We ran r2SCAN+rVV10 on Rb8Br5Cl3 [R-3m, No. 166] and found that its rubidium 4p occupation number per atom is 6.0, its band center ε_4p − E_VBM of occupied Rb states is -8.63 eV, its bromine 4p occupation number per atom is 5.8, its band center ε_4p − E_VBM of occupied Br states is -0.33 eV, its chlorine 3p occupation number per atom is 5.8 and its band center ε_3p − E_VBM of occupied Cl states is -0.76 eV.

When Ag5Al [C2/m, No. 12] is calculated with r2SCAN meta-GGA, the modulus of rigidity (G) is 26.8 GPa, the elastic modulus is 74.3 GPa, the Poisson's ratio ν is 0.38, the theoretical density is 9.28 g/cm3, the modulus of hydrostatic compression is 108 GPa and the universal anisotropy factor AU is 3.2.

We ran r2SCAN+rVV10 on Rb2KGaSb2 [Ibam, No. 72] and found that its CBM effective mass is 0.60 mₑ.

We ran r2SCAN+rVV10 on Li2SnGeSe4 [Cm, No. 8] and found that its average volume per atom is 24.2 Å^3/atom.

We ran r2SCAN meta-GGA on AuAl7 [Fm-3m, No. 225] and found that its Al–Al nearest-neighbor distance is 2.82 angstrom and its dNN(Au–Al) is 2.82 angstrom.

When Sr2Pt2ZnAl [Ibam, No. 72] is calculated with r2SCAN meta-GGA, the strontium 4d density of states at the Fermi energy per eV per strontium atom is 0.40, the platinum 5d density of states at the Fermi energy per eV per platinum atom is 0.20, the zinc 3d density of states at the Fermi energy per eV per zinc atom is 0.007 and the aluminum 3p density of states at the Fermi energy per eV per aluminum atom is 0.63.

When TlCrS2 [R3m, No. 160] is calculated with r2SCAN meta-GGA, the electron density-of-states effective mass is 1.1 mₑ, the CB effective density of states at 300 K is 2.7e+19 cm⁻³, the gap to the next-higher conduction band in the same spin channel is 1.37 eV, the spin splitting between the conduction band edges is 0.25 eV, the effective hole mass is 0.61 mₑ and the hole density-of-states effective mass is 0.60 mₑ.

When FrRbSe2 [P-62m] is calculated with r2SCAN+rVV10, the average volume per atom is 42.6 Å^3/atom.

We ran r2SCAN+rVV10 on Rb2HgPdI6 [I4/mmm, No. 139] and found that its iodine 5p occupation number per atom is 5.4 and its band center ε_5p − E_VBM of occupied I states is -1.79 eV.

When Ta2Ni3Se8 [Pbam, No. 55] is calculated with r2SCAN meta-GGA, the average Bader charge of Ni is 0.34 e, the average Bader charge of Ta is 1.78 e and the average Bader charge of Se is -0.57 e.

When BaPdAgSb2 [P4/nmm, No. 129] is calculated with r2SCAN+rVV10, the formation enthalpy is -0.68 eV per atom.

We ran r2SCAN+rVV10 on BiNi2Te3 [C2/m, No. 12] and found that its real part ε1 of the complex permittivity for 633 nm light is -5.9 and its imaginary part of the dielectric function at 633 nm is 23.